[DFT-r2SCAN] low-density a-InGaZnO4 (ρ = 5.53 g/cm³), Zn atom (bonded to 3 O; to 4 O without the defect; 2.70 Å from the defect) at an O vacancy holding one H (charge +1; as H on metal; the missing O was bonded to 2 In and 1 Zn; nearest metals In at 2.1 Å, In at 2.1 Å, Zn at 2.7 Å, Zn at 3.6 Å and Zn at 3.6 Å) (remark: not checked against measurements; a learned potential made the glass; without the cell's charged background, about 0.2 eV higher per unit of positive charge; with the core hole its sign may differ): initial-state Zn 1s binding-energy shift (relative to its element's mean in the defect-free film) = 0.77 eV, initial-state Zn 1s binding-energy shift (relative to the same atom without the defect) = 1.09 eV
[DFT-r2SCAN] amorphous multicomponent oxide with In, Ga and Zn cations in a mole ratio of 2:1:2, Zn atom (bonded to 4 O; 3.98 Å from the defect) at an O vacancy (charge 0; the missing O was bonded to 3 In and 1 Ga; nearest metals Ga at 1.6 Å, In at 1.9 Å, In at 2.4 Å, In at 2.4 Å and Ga at 3.5 Å) (remark: not checked against measurements; a learned potential made the glass; with the core hole its sign may differ): initial-state Zn 1s binding-energy shift (relative to its element's mean in the defect-free film) = 0.22 eV, initial-state Zn 1s binding-energy shift (relative to the same atom without the defect) = 0.11 eV
[DFT-r2SCAN] amorphous In-Ga-Zn oxide (In:Ga:Zn = 1:1:2), Zn atom (bonded to 4 O; 3.13 Å from the defect) at an O vacancy (charge +2; the missing O was bonded to 2 In and 2 Zn; nearest metals Zn at 1.7 Å, In at 2.6 Å, Ga at 3.0 Å, Zn at 3.1 Å and Zn at 3.2 Å) (remark: not checked against measurements; a learned potential made the glass; includes a lasting rearrangement of the glass; without the cell's charged background, about 0.2 eV higher per unit of positive charge; with the core hole its sign may differ): initial-state Zn 1s binding-energy shift (relative to its element's mean in the defect-free film) = 0.15 eV, initial-state Zn 1s binding-energy shift (relative to the same atom without the defect) = -0.04 eV
[DFT-r2SCAN] amorphous In-Ga-Zn oxide (In:Ga:Zn = 1:3:6), Zn atom (bonded to 4 O; to 5 O without the defect; 2.44 Å from the defect) at interstitial H (charge -1; as a hydroxyl; nearest metals Zn at 2.3 Å, Zn at 2.4 Å, Ga at 2.4 Å, Zn at 2.7 Å and Zn at 2.9 Å) (remark: not checked against measurements; a learned potential made the glass; metals trap two of the electrons, and in HSE06 such forms are almost never as stable as charge +1; without the cell's charged background, about 0.2 eV higher per unit of positive charge; with the core hole its sign may differ): initial-state Zn 1s binding-energy shift (relative to its element's mean in the defect-free film) = 0.54 eV, initial-state Zn 1s binding-energy shift (relative to the same atom without the defect) = 0.02 eV
[DFT-r2SCAN] amorphous Ga-Zn-O with Ga:Zn = 1:2, Zn atom (bonded to 4 O; 3.62 Å from the defect) at an O vacancy holding one H (charge -1; as H on metal; the missing O was bonded to 2 Ga and 1 Zn; nearest metals Ga at 1.6 Å, Ga at 1.7 Å, Zn at 2.1 Å, Zn at 2.6 Å and Zn at 3.5 Å) (remark: not checked against measurements; a learned potential made the glass; metals trap two of the electrons, and in HSE06 such forms are almost never as stable as charge +1; without the cell's charged background, about 0.2 eV higher per unit of positive charge; with the core hole its sign may differ): initial-state Zn 1s binding-energy shift (relative to its element's mean in the defect-free film) = -0.08 eV, initial-state Zn 1s binding-energy shift (relative to the same atom without the defect) = -0.12 eV
[DFT-r2SCAN] amorphous In-Zn oxide (In:Zn = 1:3), Zn atom (neighbours O at 1.97, 1.98 and 2.01 Å; H at 1.67 Å; nearest metal Zn at 2.69 Å; 1.67 Å from the defect) at interstitial H (charge -1; as H on metal; nearest metals Zn at 1.7 Å, Zn at 1.7 Å, Zn at 2.6 Å, Zn at 2.6 Å and Zn at 2.7 Å) (remark: not checked against measurements; a learned potential made the glass; usually not the lowest form at this charge; without the cell's charged background, about 0.2 eV higher per unit of positive charge; with the core hole its sign may differ): initial-state Zn 1s binding-energy shift (relative to its element's mean in the defect-free film) = 0.48 eV, initial-state Zn 1s binding-energy shift (relative to the same atom without the defect) = 0.54 eV
[DFT-r2SCAN] amorphous multicomponent oxide with In, Ga and Zn cations in a mole ratio of 4:2:3, Zn atom (bonded to 4 O; 3.83 Å from the defect) at an O vacancy holding one H (charge -1; as H on metal; the missing O was bonded to 2 In and 2 Zn; nearest metals Zn at 1.8 Å, Zn at 1.9 Å, In at 2.1 Å, In at 2.5 Å and Zn at 3.6 Å) (remark: not checked against measurements; a learned potential made the glass; it may ionize in a larger cell; metals trap two of the electrons, and in HSE06 such forms are almost never as stable as charge +1; without the cell's charged background, about 0.2 eV higher per unit of positive charge; with the core hole its sign may differ): initial-state Zn 1s binding-energy shift (relative to its element's mean in the defect-free film) = -0.15 eV, initial-state Zn 1s binding-energy shift (relative to the same atom without the defect) = 0.24 eV
[DFT-r2SCAN] amorphous In-Zn-O with In:Zn = 1:1, Zn atom (bonded to 4 O; 3.57 Å from the defect) at an O vacancy holding one H (charge +1; as H on metal; the missing O was bonded to 3 In and 1 Zn; nearest metals Zn at 2.0 Å, In at 2.2 Å, In at 2.2 Å, In at 2.7 Å and Zn at 3.3 Å) (remark: not checked against measurements; a learned potential made the glass; without the cell's charged background, about 0.2 eV higher per unit of positive charge; with the core hole its sign may differ): initial-state Zn 1s binding-energy shift (relative to its element's mean in the defect-free film) = -0.03 eV, initial-state Zn 1s binding-energy shift (relative to the same atom without the defect) = 0.01 eV
[DFT-r2SCAN] amorphous multicomponent oxide with In, Ga and Zn cations in a mole ratio of 5:1:3, Zn atom (bonded to 4 O; 3.59 Å from the defect) at an O vacancy (charge 0; the missing O was bonded to 2 In, 1 Ga and 1 Zn; nearest metals In at 1.6 Å, In at 2.0 Å, Zn at 2.5 Å, Ga at 2.8 Å and Zn at 3.6 Å) (remark: not checked against measurements; a learned potential made the glass; with the core hole its sign may differ): initial-state Zn 1s binding-energy shift (relative to its element's mean in the defect-free film) = 0.16 eV, initial-state Zn 1s binding-energy shift (relative to the same atom without the defect) = 0.07 eV
[DFT-r2SCAN] amorphous Ga-Zn-O with Ga:Zn = 1:5, Zn atom (bonded to 4 O; 3.75 Å from the defect) at an O vacancy (charge 0; the missing O was bonded to 4 Zn; nearest metals Zn at 1.6 Å, Zn at 1.7 Å, Zn at 1.7 Å, Zn at 1.9 Å and Zn at 3.7 Å) (remark: not checked against measurements; a learned potential made the glass; with the core hole its sign may differ): initial-state Zn 1s binding-energy shift (relative to its element's mean in the defect-free film) = -0.08 eV, initial-state Zn 1s binding-energy shift (relative to the same atom without the defect) = -0.04 eV
[DFT-r2SCAN] amorphous multicomponent oxide with In, Ga and Zn cations in a mole ratio of 1:3:2, Zn atom (bonded to 4 O; to 5 O without the defect; 2.31 Å from the defect) at an O vacancy holding one H (charge +1; as H on metal; the missing O was bonded to 1 In, 1 Ga and 2 Zn; nearest metals Ga at 1.7 Å, Zn at 2.1 Å, Zn at 2.3 Å, In at 2.8 Å and Ga at 3.5 Å) (remark: not checked against measurements; a learned potential made the glass; without the cell's charged background, about 0.2 eV higher per unit of positive charge; with the core hole its sign may differ): initial-state Zn 1s binding-energy shift (relative to its element's mean in the defect-free film) = 0.57 eV, initial-state Zn 1s binding-energy shift (relative to the same atom without the defect) = 0.66 eV
[DFT-r2SCAN] amorphous In-Ga-Zn oxide (In:Ga:Zn = 3:1:1), Zn atom (bonded to 4 O; to 5 O without the defect; 3.68 Å from the defect) at interstitial H (charge -1; as H on metal; nearest metals In at 1.8 Å, In at 2.2 Å, Ga at 2.9 Å, In at 3.0 Å and Zn at 3.7 Å) (remark: not checked against measurements; a learned potential made the glass; usually not the lowest form at this charge; includes a lasting rearrangement of the glass; without the cell's charged background, about 0.2 eV higher per unit of positive charge; with the core hole its sign may differ): initial-state Zn 1s binding-energy shift (relative to its element's mean in the defect-free film) = 0.01 eV, initial-state Zn 1s binding-energy shift (relative to the same atom without the defect) = -0.06 eV
[DFT-r2SCAN] amorphous In-Zn-O with In:Zn = 5:1, Zn atom (neighbours O at 1.95, 1.98, 2.06 and 2.17 Å; nearest metal Zn at 2.72 Å; 2.54 Å from the defect) at an O vacancy (charge +2; the missing O was bonded to 3 In and 1 Zn; nearest metals Zn at 2.5 Å, In at 2.6 Å, In at 2.7 Å, In at 2.7 Å and In at 3.0 Å) (remark: not checked against measurements; a learned potential made the glass; without the cell's charged background, about 0.2 eV higher per unit of positive charge; with the core hole its sign may differ): initial-state Zn 1s binding-energy shift (relative to its element's mean in the defect-free film) = 1.00 eV, initial-state Zn 1s binding-energy shift (relative to the same atom without the defect) = 0.87 eV
[DFT-r2SCAN] amorphous In-Ga-Zn oxide (In:Ga:Zn = 1:1:4), Zn atom (bonded to 4 O; 2.59 Å from the defect) at interstitial H (charge +1; as a hydroxyl; nearest metals Zn at 2.3 Å, Zn at 2.4 Å, Zn at 2.4 Å, Zn at 2.6 Å and Zn at 2.7 Å) (remark: not checked against measurements; a learned potential made the glass; includes a lasting rearrangement of the glass; without the cell's charged background, about 0.2 eV higher per unit of positive charge; with the core hole its sign may differ): initial-state Zn 1s binding-energy shift (relative to its element's mean in the defect-free film) = -0.13 eV, initial-state Zn 1s binding-energy shift (relative to the same atom without the defect) = 0.11 eV
[DFT-r2SCAN] amorphous In-Zn-O with In:Zn = 1:2, Zn atom (bonded to 4 O; 3.58 Å from the defect) at interstitial H (charge -1; as H on metal; nearest metals Zn at 1.6 Å, In at 2.0 Å, Zn at 2.3 Å, Zn at 2.8 Å and In at 3.3 Å) (remark: not checked against measurements; a learned potential made the glass; usually not the lowest form at this charge; without the cell's charged background, about 0.2 eV higher per unit of positive charge; with the core hole its sign may differ): initial-state Zn 1s binding-energy shift (relative to its element's mean in the defect-free film) = -0.39 eV, initial-state Zn 1s binding-energy shift (relative to the same atom without the defect) = 0.02 eV
[DFT-r2SCAN] amorphous multicomponent oxide with In, Ga and Zn cations in a mole ratio of 2:2:1, Zn atom (bonded to 4 O; 3.26 Å from the defect) at interstitial H (charge -1; as H on metal; nearest metals Zn at 1.6 Å, In at 1.9 Å, In at 3.0 Å, Zn at 3.3 Å and Zn at 3.3 Å) (remark: not checked against measurements; a learned potential made the glass; usually not the lowest form at this charge; includes a lasting rearrangement of the glass; without the cell's charged background, about 0.2 eV higher per unit of positive charge; with the core hole its sign may differ): initial-state Zn 1s binding-energy shift (relative to its element's mean in the defect-free film) = -0.15 eV, initial-state Zn 1s binding-energy shift (relative to the same atom without the defect) = -0.70 eV
[DFT-r2SCAN] amorphous In-Ga-Zn oxide (In:Ga:Zn = 2:1:1), Zn atom (bonded to 4 O; 3.10 Å from the defect) at interstitial H (charge -1; as H on metal; nearest metals In at 1.8 Å, In at 2.3 Å, Zn at 2.4 Å, Zn at 3.0 Å and Zn at 3.1 Å) (remark: not checked against measurements; a learned potential made the glass; usually not the lowest form at this charge; without the cell's charged background, about 0.2 eV higher per unit of positive charge; with the core hole its sign may differ): initial-state Zn 1s binding-energy shift (relative to its element's mean in the defect-free film) = 0.19 eV, initial-state Zn 1s binding-energy shift (relative to the same atom without the defect) = 0.01 eV
[DFT-r2SCAN] amorphous In-Zn-O with In:Zn = 2:1, Zn atom (bonded to 4 O; 2.18 Å from the defect) at interstitial H (charge -1; as a hydroxyl; nearest metals Zn at 2.2 Å, In at 2.6 Å, Zn at 2.9 Å, In at 3.1 Å and In at 3.1 Å) (remark: not checked against measurements; a learned potential made the glass; the structure isn't a minimum in HSE06; it may ionize in a larger cell; metals trap two of the electrons, and in HSE06 such forms are almost never as stable as charge +1; includes a lasting rearrangement of the glass; without the cell's charged background, about 0.2 eV higher per unit of positive charge; with the core hole its sign may differ): initial-state Zn 1s binding-energy shift (relative to its element's mean in the defect-free film) = 0.19 eV, initial-state Zn 1s binding-energy shift (relative to the same atom without the defect) = 0.11 eV
[DFT-r2SCAN] amorphous multicomponent oxide with In, Ga and Zn cations in a mole ratio of 5:1:6, Zn atom (bonded to 4 O; to 5 O without the defect; 2.38 Å from the defect) at an O vacancy holding one H (charge +1; as H on metal; the missing O was bonded to 2 In and 2 Zn; nearest metals Zn at 2.0 Å, In at 2.3 Å, Zn at 2.4 Å, In at 2.5 Å and Zn at 2.9 Å) (remark: not checked against measurements; a learned potential made the glass; without the cell's charged background, about 0.2 eV higher per unit of positive charge; with the core hole its sign may differ): initial-state Zn 1s binding-energy shift (relative to its element's mean in the defect-free film) = 0.44 eV, initial-state Zn 1s binding-energy shift (relative to the same atom without the defect) = 0.73 eV
[DFT-r2SCAN] amorphous multicomponent oxide with In, Ga and Zn cations in a mole ratio of 1:2:1, Zn atom (bonded to 4 O; 3.18 Å from the defect) at an O vacancy (charge +2; the missing O was bonded to 1 In and 2 Ga; nearest metals In at 1.8 Å, Ga at 2.1 Å, Ga at 2.9 Å, Zn at 3.2 Å and Ga at 3.3 Å) (remark: not checked against measurements; a learned potential made the glass; without the cell's charged background, about 0.2 eV higher per unit of positive charge; with the core hole its sign may differ): initial-state Zn 1s binding-energy shift (relative to its element's mean in the defect-free film) = 0.37 eV, initial-state Zn 1s binding-energy shift (relative to the same atom without the defect) = 0.41 eV
[DFT-r2SCAN] amorphous In-Ga-Zn oxide (In:Ga:Zn = 3:1:2), Zn atom (neighbours O at 1.88, 1.97, 1.98 and 2.05 Å; nearest metal Zn at 2.78 Å), defect-free, quenched sample 2 (remark: not checked against measurements; a learned potential made the glass): initial-state Zn 1s binding-energy shift (relative to its element's mean in the defect-free film) = -0.05 eV
[DFT-r2SCAN] amorphous In-Zn-O with In:Zn = 1:5, Zn atom (bonded to 4 O; 3.63 Å from the defect) at interstitial H (charge -1; as a hydroxyl; nearest metals Zn at 2.4 Å, Zn at 2.5 Å, In at 2.6 Å, Zn at 2.7 Å and In at 2.9 Å) (remark: not checked against measurements; a learned potential made the glass; it may ionize in a larger cell; metals trap two of the electrons, and in HSE06 such forms are almost never as stable as charge +1; without the cell's charged background, about 0.2 eV higher per unit of positive charge; with the core hole its sign may differ): initial-state Zn 1s binding-energy shift (relative to its element's mean in the defect-free film) = -0.30 eV, initial-state Zn 1s binding-energy shift (relative to the same atom without the defect) = 0.08 eV